Simulation summary

Compound  Space group  Method  Remark  Result
ZnBeTe2  Pmn21  r2SCAN+rVV10 with HSE06 band edges  -  p type limit above valence band -0.93 eV; n type limit below conduction band 0.97 eV
alpha-NaFeO2-type KBiS2  -  r2SCAN+rVV10 with HSE06 band edges  -  p type limit above valence band 0.60 eV; n type limit below conduction band 0.12 eV
Rb5LiO2Te  P4/mmm, tetragonal  r2SCAN+rVV10 with HSE06 band edges  only lower bounds  p type limit above valence band 0.36 eV; n type limit below conduction band -0.51 eV
rocksalt BaO  -  r2SCAN with HSE06 band edges  -  p type limit above valence band 0.24 eV; n type limit below conduction band -0.81 eV
AlVO4  C2/m  r2SCAN with HSE06 band edges  only lower bounds  p type limit above valence band 1.94 eV; n type limit below conduction band 0.00 eV
PbFCl-type NdOCl  -  r2SCAN with HSE06 band edges  -  p type limit above valence band 0.99 eV; n type limit below conduction band -0.20 eV
Cu2SiSe3  Cc, monoclinic  r2SCAN with HSE06 band edges  -  p type limit above valence band -0.54 eV; n type limit below conduction band 0.71 eV
Mg2GaSbN4  Pmn21, orthorhombic  r2SCAN with HSE06 band edges  -  p type limit above valence band 1.32 eV; n type limit below conduction band 0.49 eV
CaGeSiO5  C2/c, monoclinic  r2SCAN with HSE06 band edges  -  p type limit above valence band 1.33 eV; n type limit below conduction band 1.17 eV
rutile ZnF2  -  r2SCAN with HSE06 band edges  only lower bounds  p type limit above valence band -0.52 eV; n type limit below conduction band -0.11 eV
HfGe2O6  C2/c, monoclinic  r2SCAN with HSE06 band edges  only lower bounds  p type limit above valence band 1.83 eV; n type limit below conduction band 0.53 eV
WMoS4  P-3m1  r2SCAN+rVV10 with HSE06 band edges  only lower bounds  p type limit above valence band -2.72 eV
ordered Hf0.5Zr0.5O2  P-1, triclinic  r2SCAN with HSE06 band edges  only lower bounds  p type limit above valence band 0.99 eV; n type limit below conduction band -0.26 eV
BaCuSi2P3  P21/m, monoclinic  r2SCAN with HSE06 band edges  -  p type limit above valence band -0.26 eV; n type limit below conduction band 0.13 eV
Cs2Sn(NH2)6  P-3  r2SCAN+rVV10 with HSE06 band edges  only lower bounds  p type limit above valence band 1.89 eV
ordered Sr0.25Ca0.75O  Pm-3m, cubic  r2SCAN with HSE06 band edges  only lower bounds  p type limit above valence band -0.01 eV; n type limit below conduction band 0.06 eV